Simulation summary

With HSE06 with spin-orbit coupling, we obtain for Cu2ZnGeTe2S2 (space group Pmn21) a difference between the direct and fundamental band gaps (HSE06+SOC) of 0.13 eV and a HSE06 band gap reduction due to spin-orbit coupling of 0.07 eV.